DFT results

a single In adatom on graphene by r²SCAN+rVV10 -> shortest adatom–C bond length at the saddle point of the hop with the lowest activation energy 2.59 Å, transition-state height above the clean surface's topmost atom, for the lowest-barrier hop 2.52 Å, atoms-in-molecules (AIM) charge at the saddle point of the minimum-barrier hop 0.61 e, absolute Hirshfeld spin moment of the adatom at the saddle point of the easiest hop 0.16 μ_B